{"formula": "mercury scandium selenide (HgSc₂Se₄)", "sg": "No. 111", "case": "lattice fixed to that of HgGa₂Se₄", "xc": "PBEsol", "remark": "without LO-TO splitting", "highest phonon wavenumber at q = 0 (without LO–TO splitting) [1/cm]": 313}
{"formula": "tantalum niobium molybdenum phosphide (TaNb₂MoP₄)", "sg": "No. 25", "xc": "AM05", "formation energy from the elements [eV per atom]": -1.00}
{"formula": "MnP-type PtGe", "xc": "HSE12s", "average DOS within approximately ±0.4 eV of the Fermi level [states/eV per atom]": 0.209}
{"formula": "Ti₂VC₂Si", "sg": "No. 156", "xc": "HSE06", "V/N [Å³/atom]": 11.2}
{"formula": "SnO2", "sg": "Pnma", "xc": "SevenNet-0 (machine-learned potential)", "ω_max(Γ) of the simulation cell [1/cm]": 587.5}
{"formula": "tantalum tungsten vanadium carbide (TaWVC₃)", "sg": "No. 146", "xc": "vdW-DF2", "formation energy from the elements [eV per atom]": -0.13}
{"formula": "Zr2HgN", "sg": "Cmcm", "xc": "HSE06", "lowest Γ-point phonon frequency excluding acoustic modes (imaginary reported as negative) [1/cm]": 50.71}
{"formula": "LiCdPTe4", "sg": "I-4", "xc": "r2SCAN", "volumetric mass density [g cm⁻³]": 4.579, "mean nearest-neighbour distance [Å]": 2.563, "cell parameter a [Å]": 6.758, "lattice constant c [Å]": 10.49, "mean radius of the first coordination shell around the tellurium site [Å]": 2.468}
{"formula": "L21 TiNi₂In", "xc": "LDA", "lowest Γ-point phonon frequency excluding acoustic modes (imaginary reported as negative) [1/cm]": 126.2}
{"formula": "Cu2ZnSiSe2Te2", "sg": "C2", "xc": "LDA", "electron effective mass [m₀]": 0.06}
{"formula": "Sr₄N₂Se", "sg": "No. 63", "xc": "PBEsol", "bulk modulus B [GPa]": 54}
{"formula": "hafnium zirconium titanium nitride (HfZrTi₂N₄)", "sg": "No. 65", "xc": "TM", "average DOS within approximately ±0.2 eV of the Fermi level [states/eV per atom]": 0.425}
{"formula": "Pd₂InGa intermetallic", "sg": "No. 123", "xc": "vdW-DF-cx", "remark": "doubtful", "average DOS within approximately ±0.2 eV of the Fermi level [states/eV per atom]": 0.415, "mean Fermi speed [10⁵ m/s]": 6.867}
{"formula": "NiPt₃Au₄ intermetallic", "sg": "No. 166", "xc": "r2SCAN", "average DOS within approximately ±0.4 eV of the Fermi level [states/eV per atom]": 0.667, "spin polarisation in the vicinity of the Fermi level [%]": -29.70, "ω_max(Γ) of the simulation cell [1/cm]": 186.2, "max. atomic spin moment m_s [μB]": 0.923, "formation energy referenced to the R3̄m phases of PtAu and NiAu [meV/atom]": -12.11}
{"formula": "Pt₂Al intermetallic", "sg": "No. 36", "case": "lattice fixed to that of Ni₂Al", "xc": "MACE-MPA-0 (machine-learned potential)", "lowest Γ-point phonon frequency excluding acoustic modes (imaginary reported as negative) [1/cm]": 95.74}
{"formula": "ZrTiS₄Br₄", "sg": "No. 5", "xc": "HSE06+D3", "mean separation ⟨d⟩ between zirconium and its 8 closest neighbors [Å]": 2.662, "mean separation ⟨d⟩ between titanium and its 8 closest neighbors [Å]": 2.573}